* non-crystalline SiO2 with 4.1 surface OH groups per square nanometer, Mo(C6H6)2 adsorbed, in-plane cell area 1.45 nm², pressure of the gas 10 Pa: transition-state theory on r2SCAN+rVV10 (remark: not checked against measurements; a structure isn't fully relaxed; one patch of a glass that a learned potential made; the slab has a lower form) log10 θ_eq of the intact molecule at 250 °C, neglecting reactions -3.6
* bare (0001) face of ruthenium, trichloro(propyl)silane adsorbed, in-plane cell area 1.01 nm², pressure of the gas 10 Pa: transition-state theory on optB88-vdW//r2SCAN+rVV10 (remark: not checked against measurements) log10 θ_eq of the intact molecule at 250 °C, neglecting reactions -5.3